{"compound": "LuHfSn4", "space_group": "I41md", "method": "r2SCAN", "crystal density [g/cm³]": 9.63, "formation energy ΔEcp relative to the most competing phases [meV/atom]": 21, "cohesive energy per atom [eV per atom]": 4.32, "Fermi-level density of states [per eV per atom]": 0.32}